We ran HSE06 on a neutral Mo vacancy in MoCoP [Pnma] (24-atom cell, from the pure elements) (remark: doubtful: it includes the strain energy of another functional's geometry) and found that its formation energy is 1.3 eV.

We ran PBEsol on the (11-20) face of Nb₂V₂CN₃ [P3m1] (4.3 Å film) and found that its density of states within about 0.2 eV of the Fermi level is 0.834 states/eV per atom.

We ran PBEsol on Nb₃Te (niobium telluride) [Pm-3n] and found that its volume is 18 Å³ per atom.

We ran HSE06 on an As-for-Te substitution (As_{Te}) (6-fold site) in BaYCuTe₃ (barium yttrium copper telluride) [Cmcm] (1 in 18) and found that its calculated widest gap near the Fermi level is 1.150 eV and its calculated gap between filled and empty levels is 0.000 eV.

We ran r2SCAN on a Pb-for-Ag substitution (Pb_{Ag}) (4-fold site) in Ag₆GeSO₈ [I4₁/amd] (1 in 12) and found that its substitution energy is -1.4 eV.

When the Zr-Rh-Ni compound Zr₂RhNi₆ [C2/m] is calculated with r2SCAN, the lattice constant a is 4.628 Å, the lattice constant b is 8.477 Å, the lattice constant c is 6.301 Å, the density is 8.927 g/cm³, the mean distance to the nearest neighbour is 2.439 Å and the β of the conventional cell is 106.4 °.

When NbAu2Ag [P4/mmm] is calculated with PET-OMat-S (machine-learned potential), the volume is 18 Å³ per atom.

When the (110) surface of Ti3AuAl2 [P4/mmm] (8.0 Å film) is calculated with PBEsol, the density of states within about 0.2 eV of the Fermi level is 1.226 states/eV per atom.

When a neutral O monovacancy (V_{O}) (3-fold site) in Cs₂U₂O₇ (cesium uranium oxide) [C2/m] (33-atom cell) is calculated with r2SCAN, the largest spin moment on one atom is 0.603 μB.

When Sc3GeS2 [P-3m1] is calculated with PBEsol, the density of states within about 0.2 eV of the Fermi level is 0.457 states/eV per atom.

We ran PBEsol on Mo substituting for Si in Lu2Si2O7 [C2/m] (1 in 6) and found that its net spin moment of the cell is 2 μB and its largest spin moment on one atom is 1.011 μB.

When a neutral He interstitial defect (Heᵢ) in Bi₂AsTe [R-3m] (32-atom cell, from the pure elements) is calculated with PET-OMat-S (machine-learned potential), the formation energy is 0.7 eV.

We ran LDA on the (001) face of Pd₄As (palladium arsenide) [P-42₁c] (11.3 Å film) (remark: doubtful: it includes the strain energy of another functional's geometry) and found that its surface energy is 1.9 J/m².

When a Ba-for-Sr substitution (Ba_{Sr}) in SrPt₃P (strontium platinum phosphide) [C2/m] (1 in 6) is calculated with SevenNet-0 (machine-learned potential), the substitution energy is 0.2 eV.

When the (11-20) face of LiBa₂AgP₂ (lithium barium silver phosphide) [P-6m2] (8.9 Å film) is calculated with HSE06, the surface energy is 0.7 J/m².

We ran PBEsol on the (110) face of Sc-Ru-Zn compound Sc₂RuZn₂ [I4/mmm] (9.1 Å film) and found that its work function is 4.1 eV.

When the V-Cu compound VCu₂ [I4/mmm] is calculated with PET-OMat-S (machine-learned potential), the bulk modulus is 155 GPa.

We ran SCAN+rVV10 on a F-for-O substitution (F_{O}) (3-fold site) in Mg₂WO₅ (magnesium tungsten oxide) [Cmcm] (1 in 30) and found that its calculated widest gap near the Fermi level is 2.379 eV and its calculated gap between filled and empty levels is 0.553 eV.

When the Ti-V-Cr-Mn compound Ti₆VCrMn₈ [I4/mmm] is calculated with r2SCAN, the bulk modulus is 212 GPa.

When a neutral Si monovacancy (V_{Si}) in Ca₃Ni₄Si₄ (calcium nickel silicide) [I-43m] (33-atom cell, from the pure elements) is calculated with PBEsol, the formation energy is 1.8 eV.

When the (11-20) surface of TiZnGa [P-6m2] (4.2 Å film) is calculated with HSE06 (remark: doubtful: it includes the strain energy of another functional's geometry), the surface energy is 1.4 J/m².

We ran HSE06 on a substitutional Ni impurity (Ni_{Ge}) in lonsdaleite Ge (1 in 48) (remark: doubtful) and found that its net spin moment of the cell is 0.250 μB and its largest spin moment on one atom is 0.560 μB.

When a neutral Te vacancy (site 2 of 4) in TaV3Te8 [P-6m2] (36-atom cell, from the pure elements) is calculated with HSE06+D3(BJ) (remark: doubtful: it includes the strain energy of another functional's geometry), the formation energy is 2.0 eV.

When ordered Na₀.₅Li₀.₅TiIrSn [P-4m2] is calculated with MACE-MPA-0 (machine-learned potential), the energy of mixing from LiTiIrSn and NaTiIrSn in the F-43m structure is 8.601 meV/atom.

We ran LDA on the (11-20) face of ordered ScTe₀.₅Se₀.₅ [P6₃/mmc] (9.7 Å film) and found that its calculated band gap is 0.0 eV.

We ran HSEsol on the (100) face of Ta-Mo compound Ta₂Mo [C2/m] (12.0 Å film) and found that its calculated band gap is 0.0 eV.

We ran HSE06 on a substitutional Ir impurity (Ir_{Al}) in Al [Immm] (1 in 48) and found that its density of states within about 0.4 eV of the Fermi level is 0.348 states/eV per atom.

When the (100) face of Mn-Zn-Ga compound Mn₅ZnGa₂ [I4/mmm] (5.6 Å film) is calculated with HSE06 (remark: doubtful: it includes the strain energy of another functional's geometry), the surface energy is 1.1 J/m².

We ran MS0 on a sheet of HfTe [P4/nmm] (2 layers) and found that its calculated band gap is 0.0 eV.

When the (100) surface of Pb5S4Se [I4/m] (9.4 Å film) is calculated with r2SCAN, the mean distance to the nearest neighbour is 2.766 Å, the distance between the film's outermost nuclei is 8.319 Å and the shortest distance between two atoms is 2.702 Å.

When Ca₂Y₃LuO₈ (calcium yttrium lutetium oxide) [Cm] is calculated with MACE-MPA-0 (machine-learned potential), the formation energy is -3.5 eV per atom.

When a Sc-for-Zr substitution (Sc_{Zr}) in Zr-Zn compound ZrZn₃ [Pm-3m] (1 in 8) is calculated with r2SCAN, the density of states within about 0.4 eV of the Fermi level is 0.614 states/eV per atom.